We ran PBEsol on r²SCAN+rVV10 geometries on a shorted MIM capacitor with a wurtzite Al0.67Sc0.33N(0001) dielectric and Mo(110) electrodes (8 cation planes thick, ordered alloy with zigzag chains of the rarer cation, bcc Mo strained to fit the film, single domain, with In in place of all the outermost cations at its top interface) (remark: not checked against measurements; an interface reacted; such voltages were far off in lab checks, mostly with the wrong sign) and found that its built-in potential at zero displacement field (top minus bottom electron barrier) is 0.15 V. When a shorted capacitor of polar (Pca21) Hf0.5Zr0.5O2 (001) on Ti-ended TiN(111) and under W(110) (8 cation planes thick, ordered alloy, rock-salt TiN and bcc W strained to fit the film, abrupt single-domain model, polarization counted from cubic fluorite) is calculated with TASK on r²SCAN+rVV10 geometries (remark: not checked against measurements; such voltages were far off in lab checks, mostly with the wrong sign), the built-in potential at zero displacement field (top minus bottom electron barrier) is 1.12 V. When a short-circuited TiN(111)/ZrO2(001)/TiN(111) capacitor with a polar Pca2_1 film and Ti-terminated electrodes (8 cation planes thick, rock-salt TiN strained to fit the film, abrupt single-domain model, polarization counted from cubic fluorite, with 1/2 O removed and 1/2 N added for each outermost cation at its top interface) is calculated with LDA on r²SCAN+rVV10 geometries (remark: not checked against measurements; a band edge is near the Fermi level in r2SCAN+rVV10, so carriers may spill into the film; electrons in the film probably pin an interface's barrier; such voltages were far off in lab checks, mostly with the wrong sign), the built-in potential at zero displacement field (top minus bottom electron barrier) is 0.03 V. When a shorted capacitor of wurtzite Al0.67Sc0.33N (0001) between Pt(111) electrodes (8 cation planes thick, ordered alloy with zigzag chains of the rarer cation, fcc Pt strained to fit the film, abrupt single-domain model, with Ti in place of the metal of the electrode's first plane at its top interface) is calculated with TASK on r²SCAN+rVV10 geometries (remark: not checked against measurements; an electrode reconstructed; such voltages were far off in lab checks, mostly with the wrong sign), the built-in potential at zero displacement field (top minus bottom electron barrier) is -1.45 V. We ran LDA on r²SCAN+rVV10 geometries on the short-circuited Mo(110)/Pca2_1-Hf0.5Zr0.5O2(001)/Mo(110) heterostructure (single-domain ordered alloy 8 cation planes thick, atomically sharp interfaces, body-centered cubic molybdenum strained to the film, polarization measured from cubic fluorite, top contact with 1/2 additional nitrogen atoms per outermost cation) (remark: not checked against measurements; such voltages were far off in lab checks, mostly with the wrong sign) and found that its built-in potential at zero displacement field (top minus bottom electron barrier) is 0.00 V. When a short-circuited TiN(111)/Hf0.5Zr0.5O2(001)/TiN(111) capacitor with a polar Pca2_1 film and Ti-terminated electrodes (8 cation planes thick, ordered alloy, rock-salt TiN strained to fit the film, abrupt single-domain model, polarization counted from cubic fluorite, with 1/2 O added and 1/2 H added for each outermost cation at its top interface) is calculated with LDA on r²SCAN+rVV10 geometries (remark: not checked against measurements; such voltages were far off in lab checks, mostly with the wrong sign), the built-in potential at zero displacement field (top minus bottom electron barrier) is 0.26 V. When a shorted capacitor of polar (Pca21) HfO2 (111) between Ru(0001) electrodes (6 cation planes thick, hcp Ru strained to fit the film, abrupt single-domain model, polarization counted from cubic fluorite, with 1/2 F added for each outermost cation at its top interface) is calculated with LDA on r²SCAN+rVV10 geometries (remark: not checked against measurements; such voltages were far off in lab checks, mostly with the wrong sign), the built-in potential at zero displacement field (top minus bottom electron barrier) is 0.16 V. We ran LDA on r²SCAN+rVV10 geometries on a hexagonal wurtzite AlN(0001) slab between the Ti-terminated (111) surfaces of two TiN electrodes shorted together (8 cation planes thick, rock-salt TiN strained to fit the film, abrupt single-domain model, with 2/3 N added for each outermost cation at its top interface) (remark: not checked against measurements; an electrode reconstructed; such voltages were far off in lab checks, mostly with the wrong sign) and found that its built-in potential at zero displacement field (top minus bottom electron barrier) is 0.67 V. When a short-circuited TaN(111)/Hf0.5Zr0.5O2(001)/TaN(111) capacitor with a polar Pca2_1 film and Ta-terminated electrodes (8 cation planes thick, ordered alloy, rock-salt TaN strained to fit the film, abrupt single-domain model, polarization counted from cubic fluorite, with 1/2 H added for each outermost cation at its top interface) is calculated with r²SCAN+rVV10 (remark: not checked against measurements; an electrode reconstructed; such voltages were far off in lab checks, mostly with the wrong sign), the built-in potential at zero displacement field (top minus bottom electron barrier) is -0.46 V. When a shorted capacitor of polar (Pca21) Hf0.5Zr0.5O2 (001) on Ti-ended TiN(111) and under Ta(110) (8 cation planes thick, ordered alloy, rock-salt TiN and bcc Ta strained to fit the film, abrupt single-domain model, polarization counted from cubic fluorite) is calculated with TASK on r²SCAN+rVV10 geometries (remark: not checked against measurements; such voltages were far off in lab checks, mostly with the wrong sign), the built-in potential at zero displacement field (top minus bottom electron barrier) is 0.75 V. When a short-circuited Rh(111)/Hf0.5Zr0.5O2(111)/Rh(111) capacitor with the film in the ferroelectric Pca2_1 phase (6 cation planes thick, ordered alloy, fcc Rh strained to fit the film, abrupt single-domain model, polarization counted from cubic fluorite, with 1 O added for each outermost cation at its top interface) is calculated with PBEsol on r²SCAN+rVV10 geometries (remark: not checked against measurements; such voltages were far off in lab checks, mostly with the wrong sign), the built-in potential at zero displacement field (top minus bottom electron barrier) is 0.57 V. When the short-circuited Mo(110)/Pca2_1-ZrO2(001)/Mo(110) heterostructure (8 cation planes thick, bcc Mo strained to fit the film, abrupt single-domain model, polarization counted from cubic fluorite, with 1/2 O added for each outermost cation at its top interface) is calculated with LDA on r²SCAN+rVV10 geometries (remark: not checked against measurements; such voltages were far off in lab checks, mostly with the wrong sign), the built-in potential at zero displacement field (top minus bottom electron barrier) is -0.10 V. When a wurtzite-structured Al0.67Sc0.33N(0001) thin film with ruthenium (0001) top and bottom electrodes shorted together (8 cation planes thick, ordered alloy with zigzag chains of the rarer cation, hcp Ru strained to fit the film, abrupt single-domain model, with 1 N added for each outermost cation at its top interface) is calculated with RPBE on r²SCAN+rVV10 geometries (remark: not checked against measurements; such voltages were far off in lab checks, mostly with the wrong sign), the built-in potential at zero displacement field (top minus bottom electron barrier) is 0.61 V. When a T-phase (P4mm) BaTiO3 (001) layer between two grounded Pt (001) contacts (thickness 17 cation planes, BaO ends, fcc Pt electrodes strained to the ferroelectric, ideal sharp monodomain model, complete Sr replacement of the top interface's outermost cations) is calculated with TASK on r²SCAN+rVV10 geometries (remark: not checked against measurements; such voltages were far off in lab checks, mostly with the wrong sign), the built-in potential at zero displacement field (top minus bottom electron barrier) is -0.19 V. When a short-circuited capacitor of wurtzite Al0.67Sc0.33N (0001) between a Mo(110) bottom electrode and an Al(111) top electrode (8 cation planes thick, ordered alloy with zigzag chains of the rarer cation, bcc Mo and fcc Al strained to fit the film, abrupt single-domain model) is calculated with TASK on r²SCAN+rVV10 geometries (remark: not checked against measurements; an electrode reconstructed; such voltages were far off in lab checks, mostly with the wrong sign), the built-in potential at zero displacement field (top minus bottom electron barrier) is -0.17 V. We ran TASK on r²SCAN+rVV10 geometries on the short-circuited W(110)/Pca2_1-HfO2(001)/W(110) heterostructure (8 cation planes thick, bcc W strained to fit the film, abrupt single-domain model, polarization counted from cubic fluorite, with 1/2 O added and 1/2 H added for each outermost cation at its top interface) (remark: not checked against measurements; such voltages were far off in lab checks, mostly with the wrong sign) and found that its built-in potential at zero displacement field (top minus bottom electron barrier) is 0.00 V.